beta-Si3N4 [P63/m], C on Si's site next to Mg on Si's site, charge -2 | DFT-r2SCAN (remark: such values missed their lab check) | ΔEB(N 1s) w.r.t. perfect bulk (initial-state approx., 1 atom, 0.9 Å from defect center) -0.98 eV | ΔEB(N 1s) w.r.t. perfect bulk (initial-state approx., 1 atom, 2.1 Å from defect center) 0.32 eV | ΔEB(N 1s) w.r.t. perfect bulk (initial-state approx., 1 atom, 2.4 Å from defect center) -2.55 eV | ΔEB(Si 2p) w.r.t. perfect bulk (initial-state approx., 1 atom, 2.5 Å from defect center) -0.73 eV | ΔEB(Si 2p) w.r.t. perfect bulk (initial-state approx., 1 atom, 2.6 Å from defect center) -1.08 eV | ΔEB(N 1s) w.r.t. perfect bulk (initial-state approx., 1 atom, 2.6 Å from defect center) -3.06 eV
oxygen vacancy with incorporated nitrogen near the interface between amorphous Al₂O₃ and the amorphous InGa₃Zn₂O₈ beneath it, 0.7 Å deep in a-Al₂O₃, measured from interface 1 | DFT-r2SCAN (remark: one site in one model; the glass itself may hold the carrier; includes a wider rearrangement of the stack; the same calculation in HSE06 missed its lab check) | +1/0 CTL referenced to the VBM of amorphous InGa₃Zn₂O₈ 0.94 eV
uncovered (0001) face of ruthenium, C atom (in C4H12N2Ti; bonded to 3 H and N; one of 4 alike) of the adsorbed product of the step Ti(NMe2)3* → Ti(NMe2)2* + NMe2* (earlier: Ti(NMe2)4 dissociates at its bond to NMe2), adsorption density 0.99 nm⁻² | r2SCAN ΔSCF on r2SCAN+rVV10 geometries (remark: not checked against measurements; the product may have lower forms) | Fermi-referenced C 1s BE plus the adsorbate-free surface's work function, minus the 1s BE of carbon bonded to 3 H and N in gas-phase TDMAT -0.43 eV | initial-state part of the C 1s shift (relative to C bonded to 3 H and N in gaseous Ti(NMe2)4, after adding the adsorbate-free surface's work function) 1.84 eV | final-state (screening) part of the C 1s shift (relative to C bonded to 3 H and N in gaseous Ti(NMe2)4, after adding the adsorbate-free surface's work function) -2.27 eV
clean Si-Co-Si trilayer-terminated CoSi₂(111), In atom (bonded to 3 Cl, and to Co and Si of the surface) of intact adsorbed InCl3, adsorption density 0.91 nm⁻² | r2SCAN on r2SCAN+rVV10 geometries (remark: at best metastable, as a reacted form is lower) | Bader effective charge of indium in the ground state 1.14 e | Bader charge of In with the core hole (hole charge included) 1.29 e | increase in the adsorbate's Bader electron population with the core hole (an overestimate of the charge transfer) 0.81